DFT results

Formula	Symmetry	System	Functional	Remark	Result
monoclinic PbCd2SeTe2(010) surface	Cm	4.5-Å-thick slab	DFT (LDA)	-	ionization potential 5.53 eV
cubic WCo2	Fd-3m	-	SevenNet-l3i5 (machine-learned potential)	-	volume 12.2 Å³/atom
scheelite ScVO4	-	Ni(Sc) center, 1 out of 10	DFT-r2SCAN	-	lattice constant a 4.831 Å; lattice constant c 10.66 Å; mean distance from the doped site to its 8 nearest neighbours 2.216 Å; change in volume per atom -0.504 %
Co3Cu4	R3m	(11-20) surface, 6.2 Å film	DFT-r2SCAN	-	work function 4.40 eV
Sr4In2Ga	-	(10-11) slab, thickness ≈ 14 Å, indices referred to the ordered cell, La substituted for the outermost Sr	optB88-vdW	-	calculated band gap 0.00 eV
rhombohedral Nb5C4N	R-3m	N(C)[0] center (site 2 of 2), calculated in a cell of 40 atoms	DFT-PBEsol	-	density of states within about 0.4 eV of the Fermi level 0.386 states/eV per atom
hexagonal BaMg6Zn4	P-6m2	-	BEEF-vdW	-	volume 22.6 Å³/atom
monoclinic AgCdGaTe3(010) surface	Cm	6.7-Å-thick slab	rMS-RPBEl	-	ionization potential 5.04 eV
orthorhombic TiMnO4	Cccm	Va(O)[0] center (next to 1 Mn and 2 Ti), calculated in a cell of 36 atoms	DFT-r2SCAN	-	net spin moment of the cell 18 μB; largest spin moment on one atom 3.202 μB
monoclinic Cs2PaF7(001) surface	C2/c	3.5-Å-thick slab	DFT-HSE06	-	ionization potential 8.97 eV
Fe5Pt4Pd	P4/mmm	(110) surface, 5.7 Å film	DFT-HSE06	-	density of states within about 0.2 eV of the Fermi level 0.410 states/eV per atom; spin polarisation near the Fermi level -38.64 %; largest spin moment on one atom 3.659 μB
Zr2Ta3Si4	P21/c	neutral Ta vacancy (14-fold site), 36-atom cell, from the pure elements	SevenNet-l3i5 (machine-learned potential)	-	formation energy 2.80 eV
NbPdSi	Pnma	-	DFT-r2SCAN	-	density of states within about 0.4 eV of the Fermi level 0.528 states/eV per atom
La2Zn6Ge3	P-62m	(10-10) surface, 13.2 Å film	DFT (LDA)	doubtful: it includes the strain energy of another functional's geometry	surface energy 1.19 J/m2
trigonal CuPd6AuSn4	P-3m1	Ag(Au) center, 1 out of 4	DFT-PBEsol	-	substitution energy -0.05 eV
tetragonal LuPt2Si2	P4/nmm	Hf(Lu) center, 1 out of 8	DFT-r2SCAN	-	density of states within about 0.4 eV of the Fermi level 0.411 states/eV per atom